Calculated properties

At the PBEsol on r²SCAN geometries level, Ru on Ti's site in amorphous Ti42Si8N50 (mean over sites) (remark: not checked against measurements; a learned potential made the glass; some hops don't start from their lowest state; the electronic state varies in some hops; sites were chosen for an easy hop of the host's atom) shows an activation barrier for a jump into an adjacent vacant Ti site of 1.18 eV.
At the r²SCAN level, Ru substituted at the Ti position in non-crystalline TiB2 (arithmetic mean over sites) (remark: not checked against measurements; a learned potential made the glass; sites were chosen for an easy hop of the host's atom) shows an activation barrier for a jump into an adjacent vacant Ti site of 1.66 eV.
At the r²SCAN level, Ir substituted at the Ti position in non-crystalline Ti38B25N37 (arithmetic mean over sites) (remark: not checked against measurements; a learned potential made the glass; sites were chosen for an easy hop of the host's atom) shows an activation barrier for a jump into an adjacent vacant Ti site of 1.93 eV.
At the r²SCAN level, Na substituted at the Ti position in non-crystalline Ti42Si8N50 (arithmetic mean over sites) (remark: not checked against measurements; a learned potential made the glass; other atoms move most in some hops; some hops don't start from their lowest state; sites were chosen for an easy hop of the host's atom) shows an activation barrier for a jump into an adjacent vacant Ti site of 0.30 eV.